DFT results

Calculations on ScNb5Ru6 [P2/m] with r²SCAN yield a spectral reflectance R(λ) at 450 nm of 59 %, a spectral reflectance R(λ) at 550 nm of 58 %, a spectral reflectance R(λ) at 633 nm of 55 % and a spectral reflectance R(λ) at 650 nm of 55 %.